Task: estimate the DFT (r2SCAN) result for Cr<sub>3</sub>RhAs<sub>4</sub> in P2/m.
Answer: number of electrons in occupied 3d states per Cr atom 4.9, Cr 3d-band center vs. E<sub>F</sub> (occupied states) -2.41 eV, number of electrons in occupied 4d states per Rh atom 8.3, Rh 4d-band center vs. E<sub>F</sub> (occupied states) -3.11 eV, number of electrons in occupied 4s states per As atom 1.6 and As 4s-band center vs. E<sub>F</sub> (occupied states) -11.54 eV

Q: What does DFT (r2SCAN) give for La<sub>4</sub>CuAu<sub>3</sub> in Pmm2?
A: The number of electrons in occupied 5d states per Au atom is 9.5 and the Au 5d-band center vs. E<sub>F</sub> (occupied states) is -5.07 eV.

Q: What does DFT (r2SCAN) give for ZrTi<sub>4</sub>N<sub>2</sub> in R-3m?
A: The number of electrons in occupied 4d states per Zr atom is 3.2, the Zr 4d-band center vs. E<sub>F</sub> (occupied states) is -1.28 eV, the number of electrons in occupied 3d states per Ti atom is 2.7, the Ti 3d-band center vs. E<sub>F</sub> (occupied states) is -2.12 eV, the number of electrons in occupied 2p states per N atom is 4.1 and the N 2p-band center vs. E<sub>F</sub> (occupied states) is -5.46 eV.

Q: What does DFT (r2SCAN) give for BiRuF<sub>6</sub> in R-3?
A: The C<sub>15</sub> is -6.2 GPa.

Task: estimate the r²SCAN+rVV10 result for Tl<sub>2</sub>BiInBr<sub>6</sub> in R3.
Answer: shear elastic modulus 3.0 GPa, E 8.1 GPa, Poisson's ratio ν 0.38, calculated density 5.68 g/cm³, bulk modulus 5.5 GPa and universal elastic anisotropy (A<sub>U</sub>) 9.6

Q: What does DFT (r2SCAN) give for Sr<sub>2</sub>RhAuIn<sub>4</sub> in Amm2 (remark: metallic, and in good metals electrons carry most of the heat)?
A: The Pugh's ratio B/G is 2.03, the longitudinal sound velocity is 3.36 km/s, the sound velocity v<sub>T</sub> (shear mode) is 1.83 km/s, the average sound velocity is 2.04 km/s, the θ<sub>Debye</sub> is 208 K and the amorphous limit of the lattice thermal conductivity is 0.46 W m⁻¹ K⁻¹.

Task: estimate the DFT (r2SCAN) result for PdTe (palladium monotelluride) in R3m.
Answer: mean Bader basin volume V<sub>Bader</sub> of Pd 18.5 Å3 and mean Bader basin volume V<sub>Bader</sub> of Te 27.0 Å3

Task: estimate the DFT (r2SCAN) result for Zr<sub>4</sub>Mn<sub>7</sub>Ge<sub>6</sub> in Im-3m.
Answer: optical dielectric constant (real part, 633 nm) 0.78 and imaginary dielectric function ε<sub>2</sub>(633 nm) 18

Q: What does hybrid DFT (HSE06) give for V6O7F5 in P1?
A: The calculated electronic band gap is 1.70 eV.

Q: What does DFT (r2SCAN) give for La2Pt5Cu5 in Pmmm?
A: The number of electrons in occupied 3d states per Cu atom is 9.7 and the Cu 3d-band center vs. E<sub>F</sub> (occupied states) is -2.97 eV.

Q: What does DFT (r2SCAN) give for BaBeTh<sub>2</sub>N<sub>4</sub> in Cmcm?
A: The E<sub>g</sub> (r2SCAN, no SOC) is 1.19 eV.

Q: What does DFT (r2SCAN) give for Al<sub>5</sub>C<sub>3</sub>N in P6<sub>3</sub>/mmc?
A: The band gap pressure coefficient is 0.3 meV/GPa, the calculated derivative of the band gap with respect to ln V is -0.05 eV, the calculated hydrostatic deformation potential of the lowest direct gap (dE/d ln V) is 0.10 eV and the bulk modulus is 180 GPa.